According to PBEsol on HSE06 geometries, a Mn–Mg defect pair (MnGa–MgGa) in alpha-GaN (charge -1, spin 2, about Cs symmetry, nucleus: Ga with 4 N at 1.92 to 1.96 Å, 3.21 Å from the atom with the most spin, mean of 2 alike) has a ⁶⁹Ga nuclear quadrupole coupling eQV_zz/h of -10.6 MHz and a Voronoi atomic spin population ρ of 0.011 electrons. According to PBEsol on HSE06 geometries, a Re dopant on a Ga site (ReGa) in monoclinic Ga2O3 (charge +3, spin 1/2, on the Ga site with 6 O at a mean 2.00 Å, about Cs symmetry, nucleus: Ga with 6 O at 1.89 to 2.16 Å, 3.17 Å from the atom with the most spin, mean of 2 alike) has a ⁶⁹Ga nuclear quadrupole coupling eQV_zz/h of 17.4 MHz and a Voronoi atomic spin population ρ of 0.017 electrons.